First-principles data

| crystal | space group | system | method | remark | result |
|---|---|---|---|---|---|
| L12 TiPd3 | Pm-3m | +0.8% uniaxial strain along [001] | DFT (LDA) | doubtful | density of states within about 0.2 eV of the Fermi level 0.316 states/eV per atom |
| TaNbCN | Pmm2 | - | TPSS | - | density of states within about 0.2 eV of the Fermi level 0.549 states/eV per atom; mean Fermi velocity 3.610 10⁵ m/s |
| TiMoSi | P3m1 | - | DFT-r2SCAN | - | density of states within about 0.2 eV of the Fermi level 0.539 states/eV per atom; mean Fermi velocity 3.444 10⁵ m/s; elastic constant C11 179.2 GPa; elastic constant C12 118.5 GPa; elastic constant C13 147.8 GPa; elastic constant C33 223.3 GPa |
| NaTl-type NaIn | - | +2.4% biaxial strain parallel to (001) | DFT-PBE | - | density of states within about 0.2 eV of the Fermi level 0.254 states/eV per atom; mean Fermi velocity 7.228 10⁵ m/s; energy relative to the unstrained cell 1.184 meV/atom; mean in-plane stress, positive in tension 0.484 GPa |